First-principles data

formula & symmetry & functional & remark & result \\
\hline
tetragonal AgAlS2(110) with a monoclinic Ni3Sn4(100) overlayer & - & r2SCAN+rVV10 with HSE06 band edges & this method failed a lab check: a barrier's change between two metals on one substrate & electron Schottky barrier 1.31 eV; hole Schottky barrier 1.88 eV \\
Ti5Nb2 & C2/c & r²SCAN & the magnetic order is undecided & magnetic moment 0.00 Bohr magnetons per atom \\
Cmce Ga(001) on Pmc21 AlGaN2(100) [wurtzite (11-20)] & - & r2SCAN+rVV10 & - & closest atomic contact across the interface 1.96 angstrom; dipole-induced potential shift at the interface -0.168 eV \\
hexagonal NbSe2(0001)/cubic Si(110) interface, coincidence cell 3 & - & r2SCAN+rVV10 & this method failed a lab check: work of separation & work of separation (WoS) 0.905 J/m^2 \\
antiferroelectric PbZrO3(001) with a tetragonal AgGaS2(101) overlayer & - & r2SCAN+rVV10 with HSE06 band edges & - & valence band offset Ev(AgGaS2) − Ev(PbZrO3) 1.13 eV; conduction band offset Ec(AgGaS2) − Ec(PbZrO3) -0.135 eV \\
AuBe5-type ZrNi5 & F-43m & r²SCAN & - & calculated density 8.70 g/cm3; signed distance to the hull of all other phases (positive above) 0 meV per atom; cohesion energy 5.13 eV atom⁻¹; density of states at the Fermi level 0.68 per eV per atom \\
monolayer In2Se3-up stacked on monolayer MgPSe3 & - & r2SCAN+rVV10 with HSE06 band edges & - & conduction band offset Ec(In2Se3-up) − Ec(MgPSe3) -1.80 eV \\
1T'-TaTe2 & C2/m & r2SCAN+rVV10 & - & compression modulus 41 GPa \\
MoSSe on HfS2 & - & r2SCAN+rVV10 & - & binding energy Eb 15.7 meV/Å^2; separation between the two sheets 3.42 angstrom; interface dipole (ID) -0.0579 eV \\
monoclinic In6S7(100)/rhombohedral BaTiO3(11-20) interface & - & r2SCAN+rVV10 & - & work of separation (WoS) 1.10 J/m^2; closest atomic contact across the interface 2.10 angstrom; dipole-induced potential shift at the interface 1.31 eV \\
tetragonal CuGaS2(101) with a cubic Li2S(110) overlayer & - & r2SCAN+rVV10 with HSE06 band edges & - & valence band offset Ev(Li2S) − Ev(CuGaS2) -1.34 eV; conduction band offset Ec(Li2S) − Ec(CuGaS2) 0.800 eV \\
Cr(110) coating on rock salt-structured CaO(110) & - & r2SCAN+rVV10 & this method failed a lab check: a work of adhesion's change between two substrates & interfacial cleavage energy 2.06 J/m^2; effective work of adhesion min(W_sep, 2γ_metal) 2.06 J/m^2; equilibrium contact angle 110 ° \\